We ran HSE06 hybrid DFT on substitutional technetium on the titanium site in rutile (titania) (charge +2, spin 1/2, about C2 symmetry, nucleus: Ti with 6 O at 1.87 to 2.04 Å, 3.04 Å from the atom with the most spin, mean of 2 alike) (remark: hardly checked against measurements for such a metal) and found that its smallest-magnitude principal value of the ⁴⁷Ti hyperfine tensor is -9.34 MHz, its principal titanium-47 hyperfine parameter of intermediate magnitude is -10.4 MHz, its ⁴⁷Ti principal hyperfine coupling constant (largest in magnitude) is -13.2 MHz and its core correction A1c to the isotropic ⁴⁷Ti HFCC is 0.24 MHz.
We ran HSE06 hybrid DFT on F on O's site next to Ti on Hf's site in HfSiO4 in I41/amd (charge 0, spin 1/2, about Cs symmetry, nucleus: Ti with 7 O at 2.01 to 2.33 Å, part of the defect and with the most spin) (remark: transition-metal guests' couplings missed their lab check; much of the isotropic part may be the PAW potential's error; the orbital term is left out, and may be large) and found that its smallest-magnitude principal value of the ⁴⁷Ti hyperfine tensor is 15.7 MHz, its principal titanium-47 hyperfine parameter of intermediate magnitude is 43.2 MHz, its ⁴⁷Ti principal hyperfine coupling constant (largest in magnitude) is 79.9 MHz and its core correction A1c to the isotropic ⁴⁷Ti HFCC is 63.7 MHz.
When Al on Hf's site next to Ti on Hf's site in monoclinic HfO2 in P21/c (charge 0, spin 1/2, about C1 symmetry, nucleus: Ti with 7 O at 1.89 to 2.31 Å, part of the defect, 2.24 Å from the atom with the most spin) is calculated with HSE06 hybrid DFT (remark: transition-metal guests' couplings missed their lab check; a lower, rearranged state exists), the smallest-magnitude principal value of the ⁴⁷Ti hyperfine tensor is 2.08 MHz, the principal titanium-47 hyperfine parameter of intermediate magnitude is 2.34 MHz, the ⁴⁷Ti principal hyperfine coupling constant (largest in magnitude) is 2.47 MHz and the core correction A1c to the isotropic ⁴⁷Ti HFCC is -1.06 MHz.